amorphous InGaZnO_x (In/Ga/Zn molar ratio 2/2/1), O atom (bonded to 2 In, 1 Ga and 1 Zn at 1.93 to 2.30 Å), defect-free, quenched sample 6
functional: HSE06 on r2SCAN geometries
remark: such values missed their lab check; a learned potential made the glass
oxygen-17 quadrupolar coupling C_Q: 2.16 MHz

single gas-phase pair of neutral Mn and Au atoms, lowest electronic state found, classical scattering by the repulsive part of the potential, by centre-of-mass energy
functional: scalar-relativistic PBE0
remark: not checked against measurements
momentum transfer cross-section σ_mt at a collision energy of 100 eV: 4.42 Å²
momentum transfer cross-section σ_mt at a collision energy of 300 eV: 2.78 Å²
momentum transfer cross-section σ_mt at a collision energy of 1000 eV: 1.59 Å²
momentum transfer cross-section σ_mt at a collision energy of 3000 eV: 0.881 Å²

reaction Ru(C2H5)Cp(CO)2* → Ru(C2H5)(CO)2* + (Cp)* on Ru(0001)
functional: rev-vdW-DF2
remark: this method missed its lab check; DFT didn't follow the whole path
barrier height from the adsorbed reactant to the transition state: 0.56 eV
energy of the activated complex relative to the reactant in the gas phase: -2.25 eV

amorphous Al2O3 with 7.2 OH per 100 Å² of surface, reaction Mo(CO)6 → Mo(CO)5* + CO at a full inhibitor layer of butyltrihydroxysilane (bound by Si(nBu)(OH)3 + OH* → SiC4H11O3* + H2O; 3.6 per nm²), less one molecule per cell,, 1.11 nm² cell, gas at 10 Pa
functional: transition-state theory on ωB97M-V//r2SCAN+rVV10
remark: not checked against measurements; one patch of a glass that a learned potential made; the slab has a lower form; with estimated vibrations
base-10 logarithm of the per-site net rate in s⁻¹ at 150 °C, assuming no competing reactions: -19.1
base-10 logarithm of the per-site net rate in s⁻¹ at 250 °C, assuming no competing reactions: -15.4
base-10 logarithm of the per-site net rate in s⁻¹ at 350 °C, assuming no competing reactions: -12.9

the gas-phase dissociative electron attachment e⁻ + Mo(CO)4(CNMe) → Mo(CO)4 + CNMe⁻ (as loosely held pieces), CNMe: methyl isocyanide
functional: ωB97M-V//ωB97X-D3(BJ)
remark: not checked against measurements
thermochemical threshold at 0 K: 1.93 eV

uncovered Mo(110) surface, reaction Cl* + H* → HCl (ligand's removal by adsorbed hydrogen; following HCl → Cl* + H*), 1.12 nm² cell
functional: rev-vdW-DF2//r2SCAN+rVV10
remark: not checked against measurements; no saddle was found
forward activation energy: 2.84 eV

low-density amorphous InGaZnO4 (4.75 g/cm³), O atom (bonded to 2 In, 1 Ga and 1 Zn at 1.95 to 2.24 Å), defect-free, quenched sample 4
functional: HSE06 on r2SCAN geometries
remark: such values missed their lab check; a learned potential made the glass
oxygen-17 quadrupolar coupling C_Q: 4.79 MHz

gaseous CrOBr2, name: dibromooxochromium
functional: ωB97X-D3(BJ)
Cr-O internuclear distance: 1.519 Å
chromium–bromine distance (centre to ligand): 2.281 Å
θ(Br–Cr–Br): 120 degrees
bond angle ∠(Br–Cr–O): 120 degrees

GaN, Al_Ga center, neutral, 1e20 defects/cm³, averaged over directions
functional: HSE06 (partly with r2SCAN force constants) + T-matrix and Boltzmann transport
remark: the same calculation in r2SCAN missed its lab check
phonon thermal conductivity at 300 K with the defect's mass mismatch but unchanged force constants: 180 W/m-K
κ_lat at 300 K with the defect modeled as a pure force-constant perturbation: 230 W/m-K

the reaction CH2* → CH* + H* on Ir(111)
functional: harmonic transition-state theory on optB88-vdW//rev-vdW-DF2
remark: the same calculation in rev-vdW-DF2 missed its lab check on barriers; the saddle is mainly another motion than the bond's breaking
log10 of the rate constant of the forward reaction in s⁻¹ at 200 °C: 11.9
log10 of the rate constant of the forward reaction in s⁻¹ at 300 °C: 12.0
log10 of the rate constant of the forward reaction in s⁻¹ at 400 °C: 12.1
log10 of the reverse rate constant in s⁻¹ at 300 °C, per site at unit coverages: 5.5

a-Ga2O3, O atom (bonded to 3 Ga; 2.67 Å from the defect) at an O vacancy holding one H (charge -1; as H on metal; the missing O was bonded to 3 Ga; nearest metals Ga at 1.7 Å, Ga at 1.9 Å, Ga at 2.2 Å, Ga at 2.7 Å and Ga at 3.2 Å)
functional: LAK on r2SCAN geometries
remark: such values missed their lab check; a learned potential made the glass; metals trap two of the electrons, and in HSE06 such forms are almost never as stable as charge +1
oxygen-17 quadrupolar coupling C_Q: 3.78 MHz

non-crystalline In-Ga oxide of metal composition In:Ga = 2:1, O atom (bonded to 1 In and 2 Ga at 1.81 to 2.08 Å), defect-free, quenched sample 1
functional: LAK on r2SCAN geometries
remark: such values missed their lab check; a learned potential made the glass
oxygen-17 quadrupolar coupling C_Q: 4.58 MHz

the gas-phase reaction Al(CH3O)Cl2 → AlCl2 + CH3O
functional: optB88-vdW//PBE0-D3(BJ)
remark: not checked against measurements
ΔH_rxn at 298 K: 438.9 kJ/mol

dissociative attachment process e + CoH2Cl → Cl⁻ + CoH2 in the gas phase
functional: B2GP-PLYP-D3(BJ)//ωB97X-D3(BJ)
remark: not checked against measurements; a ground state's spin is unsure; a species has a lower, rearranged form
thermochemical threshold at 0 K: -1.03 eV

bare W(110) slab, reaction [O]* + Mo(CO)6 → [O]Mo(CO)5* + CO at a full inhibitor layer of CF3COOH (bound by CF3COOH → C2OF3* + O* + ½ H2; 3.4 per nm²), less one molecule per cell,, 1.48 nm² cell
functional: r2SCAN+rVV10
remark: not checked against measurements
reaction energy from the separated reactants to the separated products: -0.42 eV

bare NiAl(110), surface Al atom (bonded to 6 Ni and 2 Al, and to N of the adsorbate; 0.2 Å above the adsorbate-free surface's top heavy atom) beside intact adsorbed HNMe2, coverage 1.08 per nm²
functional: PBEsol ΔSCF on r2SCAN+rVV10 geometries
remark: its lab check passed, but had no case like this; its calibration, in a metal, may not carry over
Al 2p3/2 binding energy (referenced to the Fermi level, calibrated to one measured line): 72.76 eV

amorphous HfO2 with 6.7 OH per 100 Å² of surface, reaction O-[C4H12NSi]* + HfCpCl3 → O-Hf(C5H5)Cl2* + [C4H12NSi]Cl (HfCpCl3 = trichloro(cyclopentadienyl)hafnium) at a full inhibitor layer of bis(dimethylamino)dimethylsilane (bound by SiMe2(NMe2)2 + H* → SiC4H12N* + C2H7N; 1.7 per nm²), 1.19 nm² cell, gas at 10 Pa
functional: transition-state theory on ωB97M-V//r2SCAN+rVV10
remark: not checked against measurements; an unconfirmed saddle; one patch of a glass that a learned potential made; with estimated vibrations
base-10 logarithm of the unimolecular rate constant from the adsorbed state in s⁻¹ at 250 °C: -6.1

monoclinic (P21/c) ZrO2 with Ge on 6.25% of the cation sites, clamped to the polar phase's (001) plane at +2% biaxial strain, in its own lowest orientation, one quasi-random Zr30Ge2O64 cell
functional: r2SCAN+rVV10
effective coordination number of Ge: 5.3
d_mean(Ge), bond length: 1.911 Å
effective coordination number of Zr: 6.5
d_mean(Zr), bond length: 2.133 Å
effective coordination number of O: 3.2
d_mean(O), bond length: 2.117 Å

orthorhombic Rh2Si (Pnma), C_i center
functional: LAK + defect scattering theory
remark: not checked against measurements
Tr(Δρ_0)/(3c) (c → 0): 62.4 μΩ cm per at.%

aqueous [Ge(C2H4NO2)2(OH)2], octahedral, singlet, ligand bound by 2 amine N and 2 carboxyl O; ligand, in any protonation state: glycinate
functional: ωB97M-V/SMD//B3LYP-D4 with no outer waters
Ge partial atomic charge (IAO): 1.64 e
mean intrinsic atomic orbital charge per glycinate ligand: -0.31 e
IAO charge per coordinated OH group (avg.): -0.51 e
maximum hydrogen IAO charge: 0.399 e

thermal ALD of Al3Ta on Al-terminated Al3Ta(110) from TaI5, then Al(N(CH3)2)3, then H2, doses: 10 Pa for 2 s then 100 Pa for 10 s then 100 Pa for 10 s, with 5 s purges
functional: a mean-field microkinetic model on optB88-vdW//rev-vdW-DF2 (worse than guessing on published processes)
remark: this model missed its lab check; growth from the precursor alone may be false; some by-products' volatility is assumed; saturation is unsure, as dense layers rebuild the surface; self-limited growth, with solid C favoured; the amount may depend on the film's assumed reach
net growth per cycle (GPC) of Al at 300 °C: 1.9 atoms/nm²
net growth per cycle (GPC) of Ta at 300 °C: 0.64 atoms/nm²
net growth per cycle (GPC) of Al at 400 °C: 18 atoms/nm²
net growth per cycle (GPC) of Ta at 400 °C: 6.0 atoms/nm²

one extra H2O molecule (intact or dissociated into two OH groups) in amorphous In-Ga-Zn-O (In:Ga:Zn = 4:1:1), at a site beside a void where it rests at charge 0 as two hydroxyls, with O bonded to Zn at 2.08 Å, In at 2.26 Å, In at 2.26 Å, and O bonded to In at 2.09 Å, In at 2.17 Å
functional: DD-PBE0
remark: a learned potential made the glass; not checked against measurements, and a related check on crystals missed; one site in one model
energy difference ΔE (two hydroxyls minus intact molecule): -0.46 eV

interstitially incorporated Na in amorphous Ti42C17N41, relaxed from the largest voids, mean over sites
functional: PBEsol on r2SCAN geometries
remark: not checked against measurements; a learned potential made the glass
E_sol (ref. bulk Na): -0.25 eV

amorphous In-Ga-Zn oxide (In:Ga:Zn = 3:1:1), O atom (of a hydroxyl; neighbours Zn at 1.99 Å (which has 4 O), In at 2.13 Å (5 O), Zn at 2.41 Å (5 O); H at 1.000 Å; 1.0 Å from the defect) at interstitial H (charge +1; as a hydroxyl; nearest metals Zn at 2.4 Å, Zn at 2.4 Å, In at 2.6 Å, Zn at 2.8 Å and Zn at 2.9 Å)
functional: r2SCAN with a full core hole
remark: such values missed their lab check; a learned potential made the glass
ΔE_onset (O K-edge XAS, relative to the same atom without the defect): 1.69 eV
centre-of-gravity shift of the O K-edge absorption spectrum with respect to the same atom in the defect-free cell: 1.04 eV

F⁻ coordination to aqueous [MnF4(H2O)2]⁻ that releases H2O and forms [MnF5(H2O)]²⁻
functional: ωB97M-V/SMD//B3LYP-D4 with 12 explicit outer waters
remark: this method missed its lab check; the method's mean absolute error on like measurements is 1.8 log units
binding constant expressed as log10 K at 25 °C: -0.6
standard Gibbs energy of reaction (Δ_rG°) at 25 °C: 3.7 kJ/mol

a 6-atom Mo cluster on bare TaC(100), lowest form found, unreacted with the surface
functional: PBEsol
remark: the same calculation in r2SCAN+rVV10 missed its lab check; a larger cell may hold a lower, longer shape
average adatom–adatom binding energy per atom of the cluster, isolated-adatom reference (positive = attractive): 1.86 eV
adatom detachment energy (one atom, final state an isolated adatom): 2.36 eV
per-atom energy with the bulk metal as zero: 1.27 eV
cohesive energy per atom of the adsorbed cluster, including its bonding to the surface, vs. free atoms (positive = bound): 5.85 eV
E_4 + E_2 − E_N (adsorbed clusters, N the total number of atoms): 1.55 eV
E_3 + E_3 − E_N (adsorbed clusters, N the total number of atoms): 2.91 eV

the reaction Al(CH3)2* + RhF6* → Al(CH3)2F* + RhF5* on Rh(111)
functional: harmonic transition-state theory on r2SCAN+rVV10//rev-vdW-DF2
remark: the same calculation in rev-vdW-DF2 missed its lab check on barriers; the saddle is only one stage's, and another may be higher; DFT didn't follow the whole path; the slab's lower magnetic state isn't used
log10 of the reverse rate constant in s⁻¹ at 300 °C, per site at unit coverages: -13.0

dissociative attachment process e + TiF2(NH2) → F⁻ + TiF(NH2) in the gas phase
functional: B2GP-PLYP-D3(BJ)//ωB97X-D3(BJ)
remark: not checked against measurements
thermochemical threshold at 0 K: 3.13 eV

a free-standing (101) film of 8 cation layers cut from polar orthorhombic (Pca21) Hf0.5Zr0.5O2, polar axis c, Hf and Zr in alternate planes, with 4 H2O taken up on each face and 1 × (H⁺ taken off on the positive face and H⁺ added on the negative face) per 37 Å² cell
functional: r2SCAN+rVV10
remark: not checked against measurements
⟨q_Bader⟩ of cations in cation layer 1 (numbered from the surface that P points to): 2.68 e
⟨q_Bader⟩ of cations in cation layer 2 (numbered from the surface that P points to): 2.66 e
⟨q_Bader⟩ of cations in cation layer 3 (numbered from the surface that P points to): 2.67 e
⟨q_Bader⟩ of cations in cation layer 4 (numbered from the surface that P points to): 2.67 e
⟨q_Bader⟩ of cations in cation layer 5 (numbered from the surface that P points to): 2.67 e
⟨q_Bader⟩ of cations in cation layer 6 (numbered from the surface that P points to): 2.67 e

the gas-phase dissociative electron attachment e⁻ + GeF3I → GeF3⁻ + I
functional: CCSD(T)//ωB97X-D3(BJ)
remark: not checked against measurements
thermochemical threshold at 0 K: -0.99 eV

orthorhombic NaAuSn (Pnma), r2SCAN structure, axes b < a < c
functional: HSE06
G/A (ballistic) across (001): 0.302 ×10¹⁵ S/m²
G/A (ballistic) across (100): 0.224 ×10¹⁵ S/m²
G/A (ballistic) across (010): 0.344 ×10¹⁵ S/m²
G/A (ballistic) across (110): 0.313 ×10¹⁵ S/m²
G/A (ballistic) across (101): 0.279 ×10¹⁵ S/m²
G/A (ballistic) across (011): 0.339 ×10¹⁵ S/m²

an extra Cu atom in amorphous GeO2, charge 0, mean over cells' lowest sites
functional: r2SCAN+rVV10 on r2SCAN geometries
remark: not checked against measurements; a learned potential made the glass
E_sol (ref. bulk Cu): 1.44 eV
E_sol vs. isolated Cu atom: -2.70 eV